First-principles data

Within r²SCAN+rVV10, a Zn-for-W substitution in calcium tungsten oxide (No. 15) (1 of 4 replaced) is found to have a substitution energy of 11.43 eV.
Within r2SCAN, an O-for-N substitution (site 3 of 3) in C$_{3}$N$_{3}$NbTi$_{5}$ (No. 156) (1 of 12 replaced) is found to have a substitution energy of -1.98 eV.